DFT results

Q: What does DFT-r2SCAN give for substitutional Mn on the Ag site (MnAg) in NaAg3TiTe4 [P-43m] (substitution level 1/12)?
A: The total spin magnetic moment of the cell is 4 Bohr magnetons and the highest spin moment of any atom is 4.304 Bohr magnetons.